First-principles data

| Formula | Space group | System | Functional | Result |
|---|---|---|---|---|
| CSi<sub>4</sub> | I4<sub>1</sub>/amd, tetragonal | - | HSE06 | volume 15.7 Å³/atom |
| Bi4Te2S | R-3m | - | r2SCAN+D3(BJ) | volume 32.7 Å³/atom |
| B<sub>6</sub>CrNbTa<sub>4</sub> | P2/m, monoclinic | on the lattice of CrTa4NbC6 | MS1 | computed band gap 0.00 eV |
| Ta3Pd2 | I4/mmm | - | PET-OMAD-S (machine-learned potential) | elastic constant C44 82.49 GPa; Poisson's ratio (Hill average) 0.367 |